r2SCANh gives ordered AgHg₀.₁₂₅Cd₀.₃₇₅Zn₁.₅GaS₄ (space group P1, #1) an average volume per atom of 21 Å^3/atom.
r2SCAN+rVV10, against HSE06's band edges gives a C interstitial defect in BeGeSb₂ (space group I-42d, #122) an EC − ED of 0.40 eV, an acceptor ionization energy of 0.11 eV and a distance of the deepest charge transition level from the closer band edge of 0.11 eV.
r2SCANh predicts that LiCuTe (space group F-43m, #216) has a magnetization M of 0.0 μB per atom.
r²SCAN predicts that Gd(SO₄)F (space group P2₁/c, #14) has a theoretical density of 5.26 g/cm³, an energy above the lowest-energy combination of other phases of 22 meV/atom and an E_coh per atom of 5.43 eV per atom.
r²SCAN gives Rh₂Be₂Zn (space group I4/mmm, #139) a heat of formation of -0.5 eV per atom.
r²SCAN predicts that ordered Sr₀.₅Ca₀.₅TiO₃ (space group Pmc2₁, #26) has an average volume per atom of 12 Å^3/atom.
a calculation of effective masses (r2SCAN on HSE06+D3's structure, without spin-orbit coupling) gives wurtz-stannite Li₂CdGeS₄ an electron effective mass for density of states calculations of 0.31 mₑ, a hole DOS mass of 1.90 mₑ, an avg. mh* of 1.54 mₑ, a minimum energy separation to the next conduction band for states near the CBM of 0.36 eV, a minimum directional electron effective mass of 0.21 mₑ and a heaviest principal electron mass of 0.39 mₑ.
r2SCAN+rVV10 gives a (3 0 -1)-oriented surface of ordered Cd₀.₅Zn₀.₅Te₀.₂₅Se₀.₇₅ (space group C2, #5) a surface energy σ of 0.5 J m⁻².
r²SCAN predicts that a neutral Mg vacancy in Mg2Ag5Sn (space group P4/mmm) (Mg-rich) has a formation energy E_f of 1.0 eV.
r²SCAN predicts that Co₁₃Au₂ (space group P-1, #2) has a maximum magnetic moment on an individual atom of 2.09 Bohr magnetons, a magnetisation μ0M of 1.65 T, a magnitude of the spin polarization at the Fermi level of 67 % and a ferromagnetic stabilization energy relative to the lowest competing magnetic order of 63 meV per magnetic atom.
r2SCAN+rVV10 predicts that InSn₆Te₈ (space group R-3, #148) has a magnetization M of 0.0 μB per atom.
r²SCAN gives a (20-21)-oriented surface of Y₈Sc₁₈GaN₂₇ (space group P3m1, #156) a surface energy σ of 1.4 J m⁻².